InP(110) slab, 6.2 Å slab | PBEsol | valence band maximum below the vacuum level 5.2 eV [expt.: ionisation energy = 5.77 eV (single crystal, (110) face, 1x1 surface)]
Sn$_{3}$PbS$_{2}$Se$_{2}$, ultrathin sheet | r2SCAN (remark: doubtful) | valence band maximum below the vacuum level 4.2 eV
PdSeS in Pca21, (100) surface, 8.7 Å film | HSE06 | valence band maximum below the vacuum level 5.0 eV
In$_{3}$AlP$_{2}$As$_{2}$(010) slab in No. 8, 4.1 Å slab | PBEsol | valence band maximum below the vacuum level 5.4 eV
w-BN(11-20) slab, 7.6 Å slab | r2SCAN | valence band maximum below the vacuum level 6.9 eV
Pb$_{2}$SnSSe$_{2}$(11-20) slab in No. 156, 8.6 Å slab | PBE | valence band maximum below the vacuum level 4.5 eV
InGaPAs(11-20) slab in No. 160, 8.1 Å slab | PBEsol | valence band maximum below the vacuum level 5.1 eV
PbFCl-type YOCl(100) slab, 9.8 Å slab | r2SCAN | valence band maximum below the vacuum level 6.2 eV
ordered Ga$_{0.6}$Al$_{0.4}$Sb, thin film exposing the (11-20) face, ~9 Å thick ({110} of the parent cubic lattice), outermost Sb replaced by As | HSE06@PBE | valence band maximum below the vacuum level 5.1 eV
ordered In$_{0.5}$Ga$_{0.5}$S in No. 160, ultrathin sheet, 2-layer stack | PBE+D3(BJ) (remark: doubtful) | valence band maximum below the vacuum level 6.3 eV
InGaAlSb$_{3}$(010) slab in No. 44, 8.9 Å slab | PBE+D3(BJ) | valence band maximum below the vacuum level 4.6 eV
α-TeO$_{2}$(001) slab, 7.4 Å slab | PBEsol | valence band maximum below the vacuum level 6.2 eV